Calculated properties

β-Si3N4(0001) terminated with 6.0 NH2 and 6.0 NH groups per nm², reaction N-Ta(NtBu)(NEt2)2* + N2H4 → N-Ta(NtBu)(NEt2)(NHNH2)* + HNEt2 (co-reactant's ligand exchange; following N-H* + Ta(NtBu)(NEt2)3 → N-Ta(NtBu)(NEt2)2* + HNEt2; the grafted Ta is bonded to one NH of the surface), slab area 1.50 nm² per cell
functional: r2SCAN+rVV10
remark: not checked against measurements; includes a rearrangement after desorption
E_des of the gas-phase product: -0.21 eV

hydroxylated (101) surface of α-cristobalite SiO2, 4.9 OH nm⁻², all single silanols, reaction Hf-O-H* + AlMe3 → Hf-O-AlMe2* + CH4 (next cycle's ligand exchange; following O-H* + HfCl4 → O-HfCl3* + HCl and then O-HfCl3* + H2O → O-HfCl2(OH)* + HCl and then O-HfCl2(OH)* + H2O → O-HfCl(OH)2* + HCl and then O-HfCl(OH)2* + H2O → O-Hf(OH)3* + HCl; the grafted Hf is bonded to one O and one OH of the surface), periodic surface cell, 1.63 nm²
functional: RPBE//r2SCAN+rVV10
remark: r2SCAN+rVV10 missed its lab check on barriers
energy barrier from a local minimum to a saddle point, largest along the path: 0.70 eV
ΔE_TS with reactants at infinite separation as reference: 0.22 eV
E_rev‡, largest minimum-to-saddle rise: 1.68 eV

beta-Ga2O3, vanadium at the Ga position, charge +1, spin 1/2, on the Ga site with 6 O at a mean 2.00 Å, about Cs symmetry, nucleus: Ga with 4 O at 1.82 to 1.87 Å, 3.32 Å from the atom with the most spin, mean of 2 alike
functional: DFT-HSE06
remark: the isotropic part lacks core polarization
principal value of A(⁶⁹Ga) closest to zero: 42.5 MHz
intermediate-magnitude principal value of the ⁶⁹Ga hyperfine tensor: 42.9 MHz
⁶⁹Ga principal hyperfine coupling constant (largest in magnitude): 49.3 MHz

Mg-substituted AlP (F-43m, Al-site dopant fraction 6.25%, dopant concentration 1.5×10²¹ cm⁻³), neutral dopants arranged periodically, fixed undoped r2SCAN cell, without spin-orbit interaction
functional: TASK on r2SCAN geometries
remark: not checked against measurements
shift of the lowest VBM sublevel (doped − undoped): -0.540 eV
VBM spectral weight (lowest split component): 8 %
shift of the second-lowest VBM sublevel (doped − undoped): 0.122 eV
Bloch spectral weight of the second level of the split VBM in order of increasing energy: 90 %

Al substituting for Si at the coincidence interface of Si-terminated NiSi2(111) with O-terminated α-quartz SiO2(0001), one solute atom per 0.88 nm², matched at 7:4 surface cells, rotated by 19.1°, SiO2 strained by 2.4% and 2.4%
functional: DFT-PBEsol
remark: the same calculation in r2SCAN missed its lab check; an idealized interface, with no sites tried inside the SiO2; the partner has distorted; the conductor would break within itself first; the bare oxygen-rich face may have a lower form
Rice-Wang change in work of separation per solute atom, solute on the NiSi2 fracture surface (negative if embrittling): 0.57 eV

N2O* dissociation to N2* + O* on CO/Rh(111) with 9.9 CO species/nm², cell cross-section 1.01 nm^2
functional: r2SCAN+rVV10//rev-vdW-DF2
remark: not checked against measurements; the slab's lower magnetic state isn't used
energy change of the surface reaction, each species adsorbed on its own: -2.01 eV

reaction Ru(dmpd)2* → Ru(dmpd)* + dmpd* on Ru(0001) precovered with 3.8 NH per nm², 1.59 nm² cell, dmpd: 2,4-dimethylpentadienyl
functional: RPBE//rev-vdW-DF2
remark: the path may rise further; any barrier to entering the layer is left out; only an estimate, as no saddle converged
transition-state energy relative to the gas-phase reactant: 2.43 eV

adsorbate-free wurtzite-type ZnO(10-10), I atom (bonded to 2 Zn of the surface) of reacted SiH2I2 (split into H2ISi (on O and Zn) and I (on Zn)), surface coverage 0.75 nm⁻²
functional: r2SCAN ΔSCF on r2SCAN+rVV10 geometries
remark: not checked against measurements; other products may be lower
E_B(I 3d5/2) − E_B(I 3d5/2, I bonded to Si in SiH2I2 gas): -1.70 eV
initial-state component of the I 3d5/2 binding energy shift with respect to I bound to Si in gaseous SiH2I2: -0.17 eV
core-hole screening part of the I 3d5/2 CLS relative to I bonded to Si in an isolated SiH2I2 molecule: -1.53 eV

the reaction SiH(CH3)3* → Si(CH3)3* + H* on Mo(110) precovered with 2.9 (CH3)3CN per nm², 1.75 nm² cell
functional: RPBE//rev-vdW-DF2
remark: the clean surface's value is doubtful; the saddle is mainly another motion than the bond's breaking; the clean surface's cell may differ in width
ΔE_TS relative to the clean surface (gas-phase reference for both): 1.52 eV

TaSi2(10-12) slab with one Nb atom substituted at the Ta site 0.8 Å below its Si-terminated surface
functional: BEEF-vdW on rescaled rev-vdW-DF2 geometries
remark: the same calculation in rev-vdW-DF2 missed its lab check on pure metals
reaction energy ΔE for host + Nb(s) → Nb-substituted host + Ta(s): -0.29 eV
segregation energy E_seg with respect to the same type of site at a depth of 4.2 Å (negative if this site is favoured): -0.07 eV

substitutionally Ce-doped Zn2SnO4 (P4122) (12.5% of Zn sites, 3.1×10²¹ cm⁻³), ordered neutral dopants, site CN = 4 (O neighbors), undoped-host lattice (r2SCAN), w/o SOC
functional: HSE06 on r2SCAN geometries
remark: not checked against measurements
minority-spin VB edge shift (doped − undoped), lowest split level: -0.300 eV
lowest E_v sublevel spectral weight (minority spin): 18 %
shift due to doping of the second-lowest minority-spin level arising from the splitting of the valence band maximum (VBM): -0.214 eV
spectral weight of the second-lowest-energy component of the split valence band maximum in the minority-spin channel: 8 %
shift on doping of the third-lowest level into which the valence band edge splits, minority spin: -0.053 eV
relative spectral weight of the third-lowest level of the split VB edge, minority spin: 10 %

reaction AlCl3* → AlCl2* + Cl* on Al-terminated θ-CuAl2(001) precovered with 2.2 acac per nm², 1.83 nm² cell, acac: acetylacetonate
functional: harmonic transition-state theory on optB88-vdW//rev-vdW-DF2
remark: the same calculation in rev-vdW-DF2 missed its lab check on clean surfaces' barriers; the saddle has no imaginary mode on a rigid slab; the surface itself rearranges; counts from the reactant's rearranged layer; the top may be too high, as its layer is in a higher form than the reactant's; may be too fast, as any rise to the separated fragments isn't counted
log10 of the reactive sticking coefficient at 300 °C, neglecting site blocking by the layer: 0.0